Compound & Symmetry & Method & Average volume per atom [Å^3/atom] \\
\hline
Nb8Cr & I4/mmm & HSE06 & 17.1 \\